Simulation summary

1. thermal ALD of Ru on Ru(10-11) from Ru(EtCp)2, then O3, doses: 10 Pa for 2 s then 100 Pa for 10 s, with 5 s purges: a mean-field microkinetic model on r2SCAN+rVV10//rev-vdW-DF2 (worse than guessing on published processes) (remark: this model missed its lab check; the model has no sink for the precursor's carbon, so any that stays limits growth; no sign that the precursor is stable; saturation is unsure, as dense layers rebuild the surface) highest temperature of the ALD window, scanned from 50 to 400 °C 400 °C
2. BiSbTe3 (P2/m, no. 10), rhodium on the bismuth site, an ordered alloy, with the pure elements as reservoirs: rev-vdW-DF2 with HSE06 band edges (remark: an unsure finite-size correction; not checked against measurements) formation energy (E_F = E_g/2) 0.33 eV, defect charge state q (E_F at midgap) 0.00 e
3. a-In–Ga–Zn–O with cation ratio In:Ga:Zn = 4:1:1, O atom (bonded to 3 In and 1 Zn; 3.73 Å from the defect) at interstitial H (charge +1; as a hydroxyl; nearest metals Ga at 2.6 Å, In at 2.6 Å, In at 2.8 Å, In at 3.0 Å and In at 3.3 Å): r2SCAN (remark: such values missed their lab check; a learned potential made the glass; the structure isn't a minimum in HSE06; includes a lasting rearrangement of the glass) ¹⁷O C_Q -2.55 MHz, electric field gradient asymmetry parameter 0.34
4. reactant complex (RC) for the ligand-exchange reaction IrCl3 + SiH(CH3)3 → IrHCl2 + SiCl(CH3)3 in the gas phase, triplet: ωB97X-D3(BJ) entropy relative to the separated reactants at 298 K and 1 bar -166.7 J/(mol K), r_Ir–Si (extra reactant–reactant bond) 2.50 Å, Ir-Si Mayer bond order (extra bond between the reactants) 0.59, net charge of the first reactant fragment from Hirshfeld population analysis -0.16 e, net spin population (α − β) on the first reactant moiety 2.01
5. beta-silicon nitride, defect pair of magnesium on the silicon site and a silicon-on-nitrogen antisite defect, charge -2, spin 1/2, on the N site with 3 Si at a mean 1.74 Å, about Cs symmetry, nucleus: N with 2 Si at 1.64 to 1.65 Å and 1 Mg at 1.89 Å, 3.68 Å from the atom with the most spin: HSE06 isotropic part of the nitrogen-14 hyperfine tensor 4.74 MHz, dipolar hyperfine coupling T of ¹⁴N (A∥ = A_iso + 2T) 0.70 MHz, C_Q(¹⁴N) 1.68 MHz, asymmetry parameter η 0.02, atomic spin population (Voronoi partitioning) 0.016 electrons, net s-electron spin within the atom's projector augmented-wave sphere 0.002 electrons
6. bixbyite indium(III) oxide, defect pair of scandium on the indium site and an indium monovacancy, in the lowest form on its migration path: PBEsol (remark: a rival form or path lies close; not checked against measurements) lowest eigenvalue of the elastic dipole tensor in charge state -3, with the Fermi level at the VBM (positive for lattice expansion) 2.2 eV, middle of the three eigenvalues of the elastic dipole P, charge state q = -3, Fermi level pinned at the VBM, P > 0 for expansion 3.8 eV, largest principal elastic dipole component, q = -3, Fermi level referenced to and set at the VBM (positive sign for lattice dilation) 8.4 eV
7. formation of [Mo(C4H4O6)(H2O)3]⁺ from [Mo(H2O)6]³⁺ and C4H4O6²⁻ in aqueous solution with release of 3 H2O, ligand, in any protonation state: L-tartrate: r2SCAN-D4/SMD//B3LYP-D4 with no outer waters (remark: the same calculation in ωB97M-V/SMD missed its lab check; the method's mean absolute error on like measurements is 10.1 log units) log10 of the stability constant at 25 °C 18.6
8. ordered Ga0.25Al0.75P (P-43m, no. 215), beryllium on the gallium site, an ordered alloy: DD-RSH-CAM minimum Be–P interatomic distance in charge state -1 2.23 Å, displacement of Be from the lattice site in charge state -1 0.00 Å
9. N_Si + H near the Si3N4/Si(001) interface, 2.1 Å into the Si from interface 1: HSE06 (remark: one site in one model) total spin magnetic moment (q = +2) 0.00 μB
10. indium gallium zinc oxide (R3m, no. 160), yttrium on the zinc site, ordered model, charge +1, no free-carrier scattering, 1e20 defects/cm³: HSE06 (partly with r2SCAN force constants) + T-matrix and Boltzmann transport (remark: the same calculation in r2SCAN missed its lab check on dopants that give free carriers; the defect's scattering is probably a little low; the real, disordered material conducts heat much less well) c-axis lattice thermal conductivity κ_L at room temperature 15.3 W m⁻¹ K⁻¹
11. (01-12) GaF3 at the fivefold site, reaction Ga* + 3 F* + 3 NH3(g) → Ga vacancy + Ga(NH2)3(g) + 3 HF(g) at a top Ga atom (originally bonded to 5 F), 2.01 nm² cell: HSE06-D3(BJ)//r2SCAN+rVV10 (remark: r2SCAN+rVV10 missed its lab check on which materials etch) overall reaction energy per atom removed 5.48 eV
12. monoclinic ZrO2 (P21/c), F on O's site next to Y on Zr's site, charge 0, on the O site with 3 Zr at 2.05 to 2.16 Å: r2SCAN (remark: such values missed their lab check, which had only other elements) Zr 3d E_B(defective) − E_B(pristine) in the initial-state picture for an atom 2.8 Å from the defect centre 0.18 eV, Zr 3d E_B(defective) − E_B(pristine) in the initial-state picture for an atom 3.1 Å from the defect centre 0.21 eV
13. amorphous GaZnO_x (Ga/Zn = 2/1), Ga atom (bonded to 4 O at 1.81 to 1.94 Å), defect-free, quenched sample 3: r2SCAN with semicore states (remark: such values missed their lab check; a learned potential made the glass) ⁷¹Ga quadrupolar coupling constant C_Q 17.2 MHz
14. the reaction ZrI2* → ZrI* + I* on Al-terminated D023-ZrAl3(110): optB88-vdW//rev-vdW-DF2 (remark: the same calculation in rev-vdW-DF2 missed its lab check) activation energy (E_a) relative to the adsorbed reactant state 0.57 eV
15. monoclinic HfO2 (P21/c), W on Hf's site next to a vacancy of O, charge 0, spin 1, on the O site with 4 Hf at a mean 2.20 Å, about C1 symmetry, nucleus: W with 6 O at 2.06 to 2.19 Å, part of the defect and with the most spin: r2SCAN on HSE06 geometries (remark: transition-metal guests' couplings missed their lab check; the orbital term is left out, and may be large; the isotropic part lacks core polarization; in a test radical the isotropic part was over 25% off the all-electron value) anisotropic ¹⁸³W hyperfine coupling constant b (A∥ = a + 2b) 7.22 MHz
16. rock-salt MgO:(Sc,N) with 2 Sc_Mg and 2 N_O in 16 formula units, lowest arrangement found, stress-free, space group Fmmm, pseudocubic axes a ≤ b ≤ c: r2SCAN+rVV10 (remark: not checked against measurements) unit cell parameter a 4.235 Å, lattice parameter b 4.249 Å, c-axis lattice constant 4.249 Å, formula unit volume V_fu 19.12 Å³, largest departure of a unit-cell angle from 90° 0.2 °
17. 4H-silicon carbide, defect pair of scandium on the silicon site and scandium on the silicon site, 4H polytype, charge -1, spin 1/2, on the quasi-cubic site of Si and the quasi-cubic site of Si, about C1 symmetry, nucleus: C with 4 Si at 1.87 to 1.90 Å, 2.92 Å from the atom with the most spin: r2SCAN on HSE06 geometries atomic spin population (Voronoi partitioning) 0.026 electrons
18. O-site N with added H close to the a-SiO2/a-InGaZnO4 interface, 1.1 Å into the amorphous InGaZnO4 from interface 2: TASK (remark: one site in one model; one charge is only metastable; the glass itself may hold the carrier; the same calculation in HSE06 missed its lab check) (+1/0) charge transition level above the a-InGaZnO4 VBM -0.72 eV
19. Na-substituted ZnTe (F-43m, Zn-site dopant fraction 6.25%, dopant concentration 1.1×10²¹ cm⁻³), periodic array of neutral dopants, at the undoped r2SCAN+rVV10 lattice, no spin-orbit coupling: r2SCAN (remark: not checked against measurements) E_V − E_F (undoped host with the same number of holes in jellium) 0.250 eV
20. InGaZnO4 (R3m) with Y on 11.1% of the Ga sites (1.4×10²¹ cm⁻³), crystal with Ga and Zn in separate layers, periodic array of neutral dopants, at the undoped r2SCAN lattice, no spin-orbit coupling: LAK on r2SCAN geometries (remark: not checked against measurements) valence-band shift ΔE_v relative to the undoped crystal, aligned at the host cores 0.017 eV, remaining spectral weight at the top of the valence band 97 %, fraction of the valence band edge state on yttrium 0.3 %, change in CBM energy due to doping, with the host atom cores as reference 0.130 eV, band-unfolding weight of the CBM state 93 %, fraction of the conduction band edge state on yttrium 1.4 %
21. a single Al adatom on monolayer MoTe2: PBEsol (remark: the same calculation in r2SCAN+rVV10 missed its lab check on metal adatoms) adatom binding energy relative to the free atom (negative = bound) -1.564 eV
22. h-BN monolayer, free-standing, with a 21.8° tilt grain boundary of 5- and 7-membered rings with like-atom N-N bonds, and one Ga atom: HSE06+rVV10 on r2SCAN+rVV10 geometries (remark: not checked against measurements) penetration barrier from above, relative to the landing site 2.74 eV, energy barrier for penetration through the sheet from below, measured from the landing site 2.75 eV
23. perovskite BaZrO3 with 1 In for Zr and 1 interstitial H in 8 formula units, lowest arrangement found, stress-free, space group Pm, pseudocubic axes a ≤ b ≤ c: r2SCAN+rVV10 (remark: this method missed its lab check) polar soft-mode frequency ω_SM along a 116 cm-1, soft-mode frequency ω_s in the b direction 97 cm-1, soft-mode frequency (E ∥ c) 125 cm-1, soft-mode share of the a-axis lattice permittivity 0.30, relative weight of the soft mode in the phonon part of the permittivity (E ∥ b) 0.13, fraction of the c-axis ionic permittivity due to the soft mode 0.12
24. (110)-oriented MgF2 surface, ligand transfer F* + B(CH3)3 → CH3* + BF(CH3)2, which hands CH3 to a top Mg atom (originally bonded to 5 F), 1.58 nm² cell: r2SCAN+rVV10 C-Mg separation at the saddle point (bond formed in the reaction) 2.28 Å, B-F separation at the saddle point (bond formed in the reaction) 1.51 Å, boron-carbon distance in the transition-state geometry, for the bond that breaks 2.44 Å, lower bound on the imaginary-mode wavenumber of the transition state 163 cm-1